Computed values

formula, space group, case, theory, remark, work function φ [eV]
NbW, Fd-3m, "(111) surface, 7.4 Å film", DFT (PBEsol), -, 3.51
Rh3NbTi2, "P4/mmm, tetragonal", "(110) surface, 8.2 Å film", hybrid DFT (HSE06), -, 4.24
SnTaSSe3, -, "Bi substitutional on Se (next to 1 Sn and 2 Ta) in a sheet, 4.17% Bi", hybrid DFT (HSE06), doubtful, 5.26
La2YNi, Pnma, "(001) surface, 9.4 Å film", DFT (r2SCAN), -, 3.00